First-principles data

r2SCAN-D4//ωB97X-D3(BJ) predicts that the gas-phase dissociative electron attachment e⁻ + MoMe(CO) → Mo(CO) + CH3⁻ (remark: not checked against measurements) has a reaction threshold energy from thermochemistry at 0 K of 2.54 eV.
CCSD(T)//ωB97X-D3(BJ) predicts that the gas-phase dissociative electron attachment e⁻ + AsCl2(SH) → AsCl2⁻ + SH (remark: not checked against measurements; a ground state's spin is unsure) has a reaction threshold energy from thermochemistry at 0 K of 0.68 eV.
r2SCAN-D4//ωB97X-D3(BJ) gives the gas-phase dissociative electron attachment e⁻ + InMeEt → InEt⁻ + CH3 (remark: not checked against measurements) a reaction threshold energy from thermochemistry at 0 K of 0.77 eV.
CCSD(T)//ωB97X-D3(BJ) predicts that the gas-phase dissociative ionization e⁻ + CBrI → CBr⁺ + I + 2 e⁻ has a reaction threshold energy from thermochemistry at 0 K of 10.61 eV.
B2GP-PLYP-D3(BJ)//ωB97X-D3(BJ) predicts that the gas-phase dissociative electron attachment e⁻ + HSCH2CH2SH → HSCH2CH2S⁻ + H (parent molecule: 1,2-ethanedithiol) (remark: not checked against measurements) has a reaction threshold energy from thermochemistry at 0 K of 1.33 eV.
CCSD(T)//ωB97X-D3(BJ) gives dissociative electron attachment to gas-phase ReO2F yielding O⁻ and ReOF (remark: not checked against measurements; some of this molecule's thresholds have a large triples correction) a reaction threshold energy from thermochemistry at 0 K of 5.57 eV.
ωB97M-V//ωB97X-D3(BJ) gives dissociative electron capture by gaseous NbO(OH)2 to give Nb(OH)2⁻ and atomic oxygen (remark: not checked against measurements) a reaction threshold energy from thermochemistry at 0 K of 6.69 eV.
PBE0-D3(BJ)//ωB97X-D3(BJ) gives H⁻ formation from gaseous AlH(NH2) by electron-induced ion-pair dissociation, leaving Al(NH2)⁺ (remark: not checked against measurements) a reaction threshold energy from thermochemistry at 0 K of 9.55 eV.
PBE0-D3(BJ)//ωB97X-D3(BJ) gives the gas-phase ion-pair formation e⁻ + Ge(NMe2) → Ge⁺ + NMe2⁻ + e⁻ (remark: not checked against measurements) a reaction threshold energy from thermochemistry at 0 K of 10.56 eV.
ωB97M-V//ωB97X-D3(BJ) gives the gas-phase dissociative ionization e⁻ + WF6(SMe2) → WF6 + Me2S⁺ + 2 e⁻ (remark: not checked against measurements) a reaction threshold energy from thermochemistry at 0 K of 8.72 eV.
B2GP-PLYP-D3(BJ)//ωB97X-D3(BJ) gives the gas-phase reaction e + GeOI → GeO + I⁺ + 2e (remark: not checked against measurements) a reaction threshold energy from thermochemistry at 0 K of 10.46 eV.
ωB97M-V//ωB97X-D3(BJ) predicts that the gas-phase dissociative ionization e⁻ + ZnMe2(py) → ZnMe(py)⁺ + CH3 + 2 e⁻ (py: pyridine) (remark: not checked against measurements) has a reaction threshold energy from thermochemistry at 0 K of 7.75 eV.
ωB97M-V//ωB97X-D3(BJ) gives the gas-phase ion-pair formation e⁻ + GeH3(tBu) → GeH2(tBu)⁺ + H⁻ + e⁻ (remark: not checked against measurements) a reaction threshold energy from thermochemistry at 0 K of 9.74 eV.
ωB97M-V//ωB97X-D3(BJ) gives the gas-phase dissociative ionization e⁻ + Ir(C5Me5)(C2H4) → Ir(C5Me5)⁺ + C2H4 + 2 e⁻ (remark: not checked against measurements) a reaction threshold energy from thermochemistry at 0 K of 8.62 eV.
CCSD(T)//ωB97X-D3(BJ) predicts that the gas-phase reaction e + BH2(CF3) → BH(CF3) + H⁺ + 2e (remark: not checked against measurements) has a reaction threshold energy from thermochemistry at 0 K of 18.16 eV.
PBE0-D3(BJ)//ωB97X-D3(BJ) gives the gas-phase dissociative ionization e⁻ + SiMe2(NH2)2 → SiMe(NH2)2⁺ + CH3 + 2 e⁻ (remark: not checked against measurements) a reaction threshold energy from thermochemistry at 0 K of 9.27 eV.
ωB97M-V//ωB97X-D3(BJ) predicts that dissociative electron attachment to gas-phase MgI(NH2) yielding I⁻ and Mg(NH2) (remark: not checked against measurements) has a reaction threshold energy from thermochemistry at 0 K of 0.60 eV.
ωB97M-V//ωB97X-D3(BJ) predicts that Cl⁻ formation from gaseous WHCl2 by electron-induced ion-pair dissociation, leaving WHCl⁺ (remark: not checked against measurements) has a reaction threshold energy from thermochemistry at 0 K of 9.11 eV.
CCSD(T)//ωB97X-D3(BJ) predicts that the gas-phase dissociative electron attachment e⁻ + O2CH → CO2⁻ + H (parent molecule: the neutral radical of the formato ligand) (remark: not checked against measurements) has a reaction threshold energy from thermochemistry at 0 K of -0.09 eV.
r2SCAN-D4//ωB97X-D3(BJ) gives dissociative ionization of gas-phase MoH(CO)3 by electron impact to give Mo(CO)3⁺ + H + 2e⁻ (remark: not checked against measurements) a reaction threshold energy from thermochemistry at 0 K of 9.92 eV.
B2GP-PLYP-D3(BJ)//ωB97X-D3(BJ) predicts that the production of OH⁻ plus InF(OH) by dissociative attachment of a free electron to vapor-phase InF(OH)2 (remark: not checked against measurements) has a reaction threshold energy from thermochemistry at 0 K of 1.71 eV.
ωB97M-V//ωB97X-D3(BJ) gives the gas-phase dissociative ionization e⁻ + APTES → Si(OEt)3 + NH2CH2CH2CH2⁺ (rearranged) + 2 e⁻ (parent molecule: (3-aminopropyl)triethoxysilane) (remark: not checked against measurements) a reaction threshold energy from thermochemistry at 0 K of 9.86 eV.
CCSD(T)//ωB97X-D3(BJ) gives the gas-phase dissociative ionization e⁻ + RhCp → Rh⁺ + Cp + 2 e⁻ (remark: not checked against measurements; a large triples correction; an atom's spin-orbit lowering may be too small) a reaction threshold energy from thermochemistry at 0 K of 10.75 eV.
PBE0-D3(BJ)//ωB97X-D3(BJ) predicts that the gas-phase reaction e + ReO2(OH) → ReO(OH) + O⁺ + 2e (remark: not checked against measurements) has a reaction threshold energy from thermochemistry at 0 K of 20.65 eV.
r2SCAN-D4//ωB97X-D3(BJ) gives the gas-phase dissociative electron attachment e⁻ + SiMe3(CH2Ph) → SiMe3⁻ + CH2Ph (remark: not checked against measurements) a reaction threshold energy from thermochemistry at 0 K of 2.41 eV.
PBE0-D3(BJ)//ωB97X-D3(BJ) predicts that the gas-phase dissociative ionization e⁻ + Ti(MeCp)I3 → Ti(MeCp)I2⁺ + I + 2 e⁻ (remark: not checked against measurements) has a reaction threshold energy from thermochemistry at 0 K of 9.64 eV.
ωB97M-V//ωB97X-D3(BJ) gives the gas-phase dissociative ionization e⁻ + Se(OEt)2 → Se(OEt) + OEt⁺ (rearranged) + 2 e⁻ (remark: not checked against measurements) a reaction threshold energy from thermochemistry at 0 K of 8.62 eV.
ωB97M-V//ωB97X-D3(BJ) predicts that dissociative electron attachment to gas-phase GeHF3 yielding F⁻ and GeHF2 (remark: not checked against measurements) has a reaction threshold energy from thermochemistry at 0 K of 2.07 eV.
PBE0-D3(BJ)//ωB97X-D3(BJ) predicts that the gas-phase ion-pair formation e⁻ + Mo(EtCp)(CO)(NO) → Mo(CO)(NO)⁺ + EtCp⁻ + e⁻ (remark: not checked against measurements; the double hybrid and the other functionals disagree) has a reaction threshold energy from thermochemistry at 0 K of 9.97 eV.
r2SCAN-D4//ωB97X-D3(BJ) predicts that the gas-phase dissociative electron attachment e⁻ + IrCp(chd) → IrCp⁻ + chd (chd: 1,3-cyclohexadiene) (remark: not checked against measurements) has a reaction threshold energy from thermochemistry at 0 K of 3.62 eV.
r2SCAN-D4//ωB97X-D3(BJ) gives the gas-phase dissociative ionization e⁻ + HfCl4(SMe2) → HfCl3(SMe2) + Cl⁺ + 2 e⁻ (remark: not checked against measurements) a reaction threshold energy from thermochemistry at 0 K of 18.13 eV.
r2SCAN-D4//ωB97X-D3(BJ) predicts that F⁻ formation from gaseous HfF3 by electron-induced ion-pair dissociation, leaving HfF2⁺ (remark: not checked against measurements) has a reaction threshold energy from thermochemistry at 0 K of 11.15 eV.